Calculated properties

compound & space group & functional & remark & result \\
\hline
Fe$_6$In$_2$Sn$_3$Pb & #44 & PBEsol & not the ground state & mixing energy relative to Fe$_3$InSn$_2$ and Fe$_3$InPb$_2$ in the P6/mmm structure 3.61 meV atom⁻¹; Poisson's ratio (Hill) 0.261; polycrystalline P-wave velocity 4.654 km/s; transverse acoustic velocity v$_T$ in polycrystalline form 2.646 km/s; Θ$_D$ (elastic) 337.6 K \\
Fe$_3$InSnPb & #38 & r²SCAN+rVV10 & doubtful: it includes the strain energy of another functional's geometry & mixing energy relative to Fe$_3$InSn$_2$ and Fe$_3$InPb$_2$ in the P6/mmm structure 9.212 meV atom⁻¹ \\